DFT results

Within DFT (r2SCAN), RbAgO2 in Cmcm is found to have an average volume per atom of 21.2 Å^3/atom.